DFT results

At the r²SCAN level, ScRhSi (Pnma) shows a density of 6.12 g/cm³, an energy above competing phases of -78 meV/atom, a cohesive energy of 5.89 eV/atom and a states at Fermi level of 0.35 per eV per atom.
Experimentally, CsErSe3Zn (Cmcm) has a density of 5.66 g/cm³ (orthorhombic, 153 K, calculated from lattice parameters). At the r2SCAN+rVV10 level, CsErSe3Zn (Cmcm) shows a density of 5.73 g/cm³ and an energy above competing phases of -33 meV/atom.
According to r²SCAN, Bi4Ho2Ni (P-4m2) has a density of 10.88 g/cm³, an energy above competing phases of 63 meV/atom and a states at Fermi level of 0.44 per eV per atom.
At the r2SCAN+rVV10 level, AlBa2BiO6 (Fm-3m) shows a density of 7.58 g/cm³, an energy above competing phases of 0 meV/atom and a cohesive energy of 5.32 eV/atom.
At the r2SCAN+rVV10 level, Ag2Cd3 (P-3m1) shows a density of 9.57 g/cm³, a cohesive energy of 2.06 eV/atom and a states at Fermi level of 0.30 per eV per atom.
At the r²SCAN level, NiSi2Tb (Cmcm) shows a density of 7.03 g/cm³, an energy above competing phases of -31 meV/atom and a states at Fermi level of 0.36 per eV per atom.
At the r²SCAN level, Ge2InLa2PbPt2 (Immm) shows a density of 10.06 g/cm³, an energy above competing phases of 62 meV/atom, a cohesive energy of 4.91 eV/atom and a states at Fermi level of 0.39 per eV per atom.
According to r²SCAN, BCuMg2Ni5 (P4/mmm) has a density of 6.78 g/cm³, an energy above competing phases of 15 meV/atom, a cohesive energy of 4.30 eV/atom and a states at Fermi level of 0.14 per eV per atom.
According to GGA-PBE, CsLiS4Zr2 (R-3m) has a density of 4.36 g/cm³, an energy above competing phases of 73 meV/atom, a cohesive energy of 4.87 eV/atom and a states at Fermi level of 0.40 per eV per atom.
At the r²SCAN level, RbTlO2 (R-3m) shows a density of 7.95 g/cm³, an energy above competing phases of -65 meV/atom and a cohesive energy of 3.25 eV/atom.
According to r2SCAN+D4, Cl5SiY (C2/m) has a density of 2.28 g/cm³ and an energy above competing phases of 243 meV/atom.
At the r2SCAN+rVV10 level, 2H-silver gallium oxide shows a density of 7.35 g/cm³, an energy above competing phases of -67 meV/atom and a cohesive energy of 4.44 eV/atom.
According to BEEF-vdW, Al8Co7 (P4/m) has a density of 5.83 g/cm³ and a states at Fermi level of 0.43 per eV per atom.
At the r²SCAN level, CF4MgSm2 (R-3m) shows a density of 6.23 g/cm³.
According to r2SCAN+rVV10, As2CsRu2 (I4/mmm) has a density of 6.78 g/cm³, a cohesive energy of 4.54 eV/atom and a states at Fermi level of 0.534 per eV per atom.
According to r²SCAN, ErPt2Si2 (I4/mmm) has a density of 12.09 g/cm³, an energy above competing phases of 68 meV/atom and a states at Fermi level of 0.52 per eV per atom.
At the r²SCAN level, TbTe (Fm-3m) shows a density of 8.11 g/cm³, an energy above competing phases of 34 meV/atom and a states at Fermi level of 0.55 per eV per atom.
According to r²SCAN, Ca2F8Pb (C2/m) has a density of 4.62 g/cm³, an energy above competing phases of 30 meV/atom and a cohesive energy of 4.53 eV/atom.
At the r2SCAN+rVV10 level, BrGaSe3Zn2 (P1) shows a density of 5.04 g/cm³, an energy above competing phases of 17 meV/atom and a cohesive energy of 3.10 eV/atom.
In experiments on NbO2F (Pm-3m), the density is 4 g/cm³. According to r2SCAN+rVV10, niobium dioxyfluoride (NbO2F) (Amm2) has a density of 3.89 g/cm³ and a cohesive energy of 6.31 eV/atom.
At the r2SCAN+rVV10 level, Be9Br2Se2Te6 (P-4m2) shows a density of 4.72 g/cm³, an energy above competing phases of 38 meV/atom and a cohesive energy of 3.70 eV/atom.
Experiment gives Ni3Al (Pm-3m) a density of 7.5 g/cm³ and a cohesive energy of 4.62 eV per atom (L1_2). At the GGA-PBE level, L12 trinickel aluminide shows a density of 7.43 g/cm³, an energy above competing phases of -48 meV/atom, a cohesive energy of 4.86 eV/atom and a states at Fermi level of 0.81 per eV per atom.
At the r2SCAN+rVV10 level, ThNTe (I4/mmm) shows a density of 8.34 g/cm³ and a cohesive energy of 6.29 eV/atom.
According to r²SCAN, P2Pt2Zr (P-3m1) has a density of 10.89 g/cm³, an energy above competing phases of 191 meV/atom, a cohesive energy of 5.65 eV/atom and a states at Fermi level of 0.44 per eV per atom.
According to r2SCAN+rVV10, BaBr4Zn (P2_12_12_1) has a density of 4.34 g/cm³, an energy above competing phases of 15 meV/atom and a cohesive energy of 3.41 eV/atom.
According to r²SCAN, Ba2FInO3 (P4/nmm) has a density of 6.24 g/cm³, an energy above competing phases of -20 meV/atom and a cohesive energy of 5.08 eV/atom.
According to r²SCAN, Al2H3F3 (R32) has a density of 2.43 g/cm³, an energy above competing phases of 36 meV/atom and a cohesive energy of 4.04 eV/atom.
According to r2SCAN+rVV10, BiLaNi (P4/nmm) has a density of 9.07 g/cm³, an energy above competing phases of 207 meV/atom, a cohesive energy of 4.56 eV/atom and a states at Fermi level of 0.37 per eV per atom.
According to r2SCAN+U, Bi2MnO6 (P312) has a density of 7.90 g/cm³ and an energy above competing phases of 36 meV/atom.
At the GGA-PBE level, SbSc2 (P4/nmm) shows a density of 5.01 g/cm³, an energy above competing phases of -20 meV/atom, a cohesive energy of 4.43 eV/atom and a states at Fermi level of 0.76 per eV per atom.
In the lab, AlBiO3 (perovskite, R3c) shows a density of 8.201 g/cm³ (from unit-cell volume). According to r2SCAN+D4, AlBiO3 (R-3) has a density of 6.63 g/cm³ and an energy above competing phases of 60 meV/atom.
According to r²SCAN, YNiGeSi (Cmcm) has a density of 6.15 g/cm³, an energy above competing phases of -35 meV/atom, a cohesive energy of 5.17 eV/atom and a states at Fermi level of 0.34 per eV per atom.